Q: What does r²SCAN on r²SCAN+rVV10 geometries give for a c-HfO₂ (100) slab in vacuum (Fm-3m, 2 cation layers) (no adsorbates, symmetry imposed) (remark: not checked against measurements)?
A: The parent-crystal ΔE vs. bulk monoclinic (P21/c) is 233.2 meV per cation.

Task: estimate the r²SCAN+rVV10 result for a free-standing (101) film of 10 cation layers cut from polar orthorhombic (Pca21) Hf0.5Zr0.5O2 (polar axis c, Hf and Zr in alternate planes, bare) (remark: not checked against measurements).
Answer: parent-crystal ΔE vs. bulk monoclinic (P21/c) 38.7 meV per cation and ΔE_vac (P+ surface minus P− surface) -2.77 eV

Task: estimate the one-shot HSE06 on r²SCAN+rVV10 orbitals and geometries result for an unsupported (110) nanosheet comprising 6 cationic layers of t-ZrO₂ (P42/nmc) (Miller indices referred to a 3.6 × 3.6 × 5.2 Å cell, NH substituted for O, 2 per 26 Å² surface cell on each side) (remark: not checked against measurements).
Answer: parent-crystal ΔE vs. bulk monoclinic (P21/c) 96.6 meV per cation